First-principles data

crystal	symmetry	method	remark	magnetic moment per atom [μB/atom]
La2BiN	R-3m	r2SCAN+rVV10	the magnetic order is undecided	0.0
tetragonal Ni₂CuIn₆	I4/mmm, #139	r²SCAN	-	0.0
monoclinic Cu₃Mg₂SbO₆	C2/m, #12	r2SCAN+rVV10	-	0.0
cubic LiAgTe	F4̄3m, #216	HSEsol	-	0.0